When HfTiTe4 (C2/m) is calculated with r2SCAN+D3(BJ), the formation enthalpy is -0.9 eV per atom.